DFT results

1. single gas-phase pair of neutral Sc and Au atoms, lowest-lying state found, central collision (b = 0), energy in the centre-of-mass frame: scalar-relativistic PBE0 (remark: not checked against measurements) distance of closest approach (at 1000 eV) 0.637 Å, distance of closest approach (at 3000 eV) 0.4521 Å
2. single gas-phase pair of neutral B and Ne atoms, lowest-lying state found, central collision (b = 0), energy in the centre-of-mass frame: scalar-relativistic Hartree-Fock (remark: not checked against measurements) distance of closest approach (at 1 eV) 1.844 Å, distance of closest approach (at 3 eV) 1.395 Å, distance of closest approach (at 10 eV) 1.016 Å, distance of closest approach (at 30 eV) 0.790 Å, distance of closest approach (at 100 eV) 0.578 Å, distance of closest approach (at 300 eV) 0.4017 Å
3. single gas-phase pair of neutral Si and Pt atoms, lowest-lying state found, central collision (b = 0), energy in the centre-of-mass frame: scalar-relativistic PBE0 (remark: not checked against measurements) distance of closest approach (at 1000 eV) 0.574 Å, distance of closest approach (at 3000 eV) 0.4019 Å
4. single gas-phase pair of neutral Hf and W atoms, lowest-lying state found, central collision (b = 0), energy in the centre-of-mass frame: scalar-relativistic Hartree-Fock (remark: not checked against measurements; lacks spin-orbit coupling, which matters here) distance of closest approach (at 3 eV) 1.979 Å, distance of closest approach (at 10 eV) 1.695 Å, distance of closest approach (at 30 eV) 1.457 Å, distance of closest approach (at 100 eV) 1.197 Å